Simulation summary

At the PBEsol+DMFT level, Co₂Ga₃Mn (space group #123) shows a largest lasting moment of a d shell in the paramagnet of 2.797 μB and a largest instantaneous moment of a d shell of 3.141 μB.
At the PBEsol+DMFT level, AsCr₂ (space group #129) shows a largest lasting moment of a d shell in the paramagnet of 1.232 μB, a largest instantaneous moment of a d shell of 2.377 μB and a mass enhancement of the quasiparticles of 2.243.
According to PBEsol+DMFT, BiFe₂O₆Sc (space group #146) has a largest lasting moment of a d shell in the paramagnet of 4.714 μB and a largest instantaneous moment of a d shell of 4.741 μB.
At the PBEsol+DMFT level, Co substituting for Mo in La2MoO6 (space group I41/acd) (1 in 4) shows a largest lasting moment of a d shell in the paramagnet of 0.041 μB and a largest instantaneous moment of a d shell of 1.407 μB.
At the PBEsol+DMFT level, the (110) face of FePd₄ (space group #87) (slab thickness = 4.3 Å) shows a largest lasting moment of a d shell in the paramagnet of 3.079 μB and a largest instantaneous moment of a d shell of 3.166 μB.
At the PBEsol+DMFT level, Al₂Co₃Cu₂ (space group #160) shows a largest lasting moment of a d shell in the paramagnet of 1.113 μB, a largest instantaneous moment of a d shell of 1.712 μB and a mass enhancement of the quasiparticles of 2.857.
At the PBEsol+DMFT level, a Ni substitutional on Co (site 8 of 9) in Ag₇Co₉ (space group #156) (x_Ni = 11.1%) shows a largest lasting moment of a d shell in the paramagnet of 1.569 μB and a largest instantaneous moment of a d shell of 1.861 μB.
At the PBEsol+DMFT level, Ba₃NiO₄ (space group #167) shows a largest lasting moment of a d shell in the paramagnet of 1.881 μB and a largest instantaneous moment of a d shell of 1.925 μB.